Computed values

Compound	Space group	Method	Volume [A^3/atom]
Ga$_2$Rb$_3$As$_2$	Immm	r2SCAN meta-GGA	32.4
NiRh3	I4/mmm	r2SCAN meta-GGA	13.1
VTi$_{15}$O$_{24}$	P1	HSE06 hybrid DFT	10.6
Pb$_3$SrS$_4$	R$\bar{3}$m	r2SCAN+rVV10	26.6